the gas-phase reaction TiCp2Cl2 → TiCpCl2 + Cp / PBE0-D3(BJ) / shortest Ti–C bond distance to the departing ligand in the reactant: 2.354 Å / maximum Ti-C distance to the leaving ligand in the reactant: 2.403 Å / Σ(Wiberg-Mayer bond orders) to the leaving ligand: 1.38 / Σq_Bader over the atoms of the leaving ligand, reactant state: -0.31 e / electronic dissociation energy to frozen fragments: 361 kJ mol⁻¹